According to hybrid DFT (HSE06), a barium dopant on a hafnium site next to a niobium dopant on a hafnium site in m-HfO₂ (charge -2, spin 1/2, about C1 symmetry, nucleus: Nb with 7 O at 1.92 to 2.38 Å, part of the defect and with the most spin) has a net spin on the atom (in its Voronoi cell) of 0.755 electrons, a net s spin on the atom (in its PAW sphere) of 0.005 electrons, a net p spin on the atom (in its PAW sphere) of 0.006 electrons and a net d spin on the atom (in its PAW sphere) of 0.735 electrons.
According to r²SCAN on HSE06 geometries, Rh on Si's site in 4H-SiC (space group P63mc) (4H polytype, charge -2, spin 3/2, on the hexagonal site of Si, about C3v symmetry, nucleus: C with 3 Si at 1.82 Å and 1 Rh at 2.07 Å, 2.07 Å from the atom with the most spin, mean of 3 alike) has a net spin on the atom (in its Voronoi cell) of 0.193 electrons.